Computed values

With r2SCAN+U, we obtain for a (100)-oriented surface of monoclinic SrFe3(P2O7)2 [P2_1/c, #14] (terminated by half a plane of FeO2, with O beneath, from the bulk band edges) an E_vac − E_CBM of 3.10 eV. Calculations on a (101)-oriented surface of tetragonal AgCu2TaSe4 [P-42m, #111] (terminated by half a plane of AgCuSe2, with Se beneath) with r2SCAN+rVV10 yield an E_surf of 0.62 J m-2. Calculations on neutral V_{In} in luzonite-type InGa3P4 (under indium-rich conditions) with DFT (r2SCAN) yield a defect formation energy (no ionic relaxation) of 4.72 eV. With r2SCAN with HSE06 band edges, we obtain for Mg on Sr's site in SrMgSi [Pnma] (in the growth that favours it most) a formation energy at the VBM for charge state 0 of 0.63 eV. Calculations on Zr3Se2 [I4/mmm] with r2SCAN+rVV10 yield a strain ε of the layer when freed from the bulk of -0.5 %, an interlayer d-spacing of the bulk of 8.23 Å and a nearest atom-pair distance across the interlayer gap of 3.54 Å. Calculations on a (211)-oriented surface of cubic Mg4P6N12Se [I-43m, #217] (terminated by half a plane of N, with N beneath, from the bulk band edges) with hybrid DFT (HSE06) yield an E_vac − E_CBM of 0.83 eV. Calculations on Ba_{La} in monoclinic Ba2LaTaO6 [C2/m, #12] with hybrid DFT (HSE06) yield a (+/-) charge transition level above the VBM of 0.97 eV and a (+/-) charge transition level below the CBM of 4.12 eV. Calculations on a (010)-oriented surface of orthorhombic Cd4Te3S [Pmm2, #25] (CdTe-terminated, with CdS beneath, from the bulk band edges) with r2SCAN+rVV10 yield an ionization potential of 5.58 eV.